tetragonal Th5PSe4 (I4/mmm, #139) | r2SCAN+rVV10 | crystal density: 9.71 g/cm³ | formation energy ΔE_cp relative to the most competing phases: 18 meV atom⁻¹ | atomisation energy per atom: 6.36 eV/atom | density of states at the Fermi energy: 0.64 per eV per atom
NaRu2GeN (Cmcm) | r2SCAN | crystal density: 6.84 g/cm³ | formation energy ΔE_cp relative to the most competing phases: 55 meV atom⁻¹ | atomisation energy per atom: 4.61 eV/atom | density of states at the Fermi energy: 0.55 per eV per atom
MgBe2Se3 (Cmc21) | r2SCAN+rVV10 | crystal density: 3.92 g/cm³ | formation energy ΔE_cp relative to the most competing phases: 37 meV atom⁻¹ | atomisation energy per atom: 4.03 eV/atom
tetragonal Au2BeSiSe4 (I-4, #82) | r2SCAN+rVV10 | crystal density: 7.14 g/cm³ | formation energy ΔE_cp relative to the most competing phases: 154 meV atom⁻¹ | atomisation energy per atom: 3.68 eV/atom
monoclinic TiSc4Zn3Ag8F28 (Pm, #6) | r2SCAN | crystal density: 4.84 g/cm³ | formation energy ΔE_cp relative to the most competing phases: 86 meV atom⁻¹ | atomisation energy per atom: 4.40 eV/atom
ZnWO4 (P2/c) | r2SCAN+U+rVV10 | crystal density: 7.99 g/cm³; vs observed: density = 7.872 g/cm³ (sanmartinite, X-ray density)
monoclinic AlGaTe3 (Cc, #9) | r2SCAN+rVV10 | crystal density: 5.06 g/cm³ | formation energy ΔE_cp relative to the most competing phases: 2 meV atom⁻¹ | atomisation energy per atom: 3.31 eV/atom
MgCdGe2As4 (I-4) | r2SCAN+rVV10 | crystal density: 4.90 g/cm³ | formation energy ΔE_cp relative to the most competing phases: 6 meV atom⁻¹ | atomisation energy per atom: 3.18 eV/atom
orthorhombic CoBe31O32 (Fmm2, #42) | r2SCAN | crystal density: 3.04 g/cm³ | formation energy ΔE_cp relative to the most competing phases: 37 meV atom⁻¹ | atomisation energy per atom: 6.22 eV/atom
cubic AgCu4Sm (F-43m, #216) | r2SCAN | crystal density: 9.36 g/cm³ | formation energy ΔE_cp relative to the most competing phases: -25 meV atom⁻¹ | density of states at the Fermi energy: 0.48 per eV per atom
MnFe7(PO4)8 (Pm) | r2SCAN+U | crystal density: 3.64 g/cm³ | formation energy ΔE_cp relative to the most competing phases: 5 meV atom⁻¹
hexagonal Al31RhV64C32 (P-6m2, #187) | PBEsol | crystal density: 5.09 g/cm³ | formation energy ΔE_cp relative to the most competing phases: 9 meV atom⁻¹ | density of states at the Fermi energy: 0.59 per eV per atom